r2SCAN (VASP, on a learned potential's structure, mesh: 2) predicts that As hopping along Si⁰-Si²⁺-O at a Si(110)/SiO2 interface, model E (entry 30: Si-Si 2.35 Å, Si-O-Si 138°) has an activation energy for migration of 0.87 eV. r2SCAN gives substitutional In on Si site 1 (6 Ti and 2 Si neighbors) in the film of the amorphous Ti0.50Si0.50/Si contact (sample 11) a volume expansion caused by the dopant of 3.59 Å^3, a residual energy after dopant removal of 0.00080 eV and an unsigned residual change in volume following dopant removal of 0.076 Å^3. r2SCAN predicts that a (10-15) grain boundary in Ru with C in hole 2 has a segregation energy per defect of -1.36 eV, a grain boundary energy per unit area of 1.23 J m⁻², an excess volume Vex of 0.299 Å and a specific grain boundary resistance of 0.718 fΩ m². r2SCAN predicts that the B-doped Co Σ27(115) grain boundary (compact substitutional site) has a segregation energy per defect of -1.76 eV and an excess volume Vex of 0.386 Å. r2SCAN gives a Ru (10-15) GB with C and O co-segregated to interstice 1 and the compressed substitutional site respectively a segregation energy per defect of -1.81 eV and an excess volume Vex of 0.525 Å. r2SCAN gives a Σ13(510) grain boundary in Cu (second structure) with substitutional S at the tight site a segregation energy per defect of -1.63 eV, a grain boundary energy per unit area of 0.26 J m⁻² and an excess volume Vex of 0.747 Å. HSE06 gives Si hopping along O-Si⁴⁺-O at a Si(001)/SiO2 interface, model A (around 12: Si-O-Si 136° and 139°) a defect formation energy E_form, taking the atom in crystalline silicon as the reference of 2.80 eV. the mean of r2SCAN and BEEF-vdW predicts that O/Pd(1 ML)/Au(111) (ε = +2%) has an O adsorption energy at 1/4 ML coverage of -1.36 eV, a differential O adsorption energy from 1/4 to 1/2 ML of -1.08 eV, a ΔE_ads(O, 1/2 → 1 ML) of 0.07 eV, a work function change at 1/4 ML of 0.56 eV, a ν⊥(O) at 1/4 ML of 358 cm^-1 and a ΔE for exchanging the top two layers in the presence of oxygen of 0.29 eV/atom.